Within rev-vdW-DF2, Sn3TiS8 (space group P3m1) (remark: doubtful) is found to have a mean electron mass of 0.99 electron masses.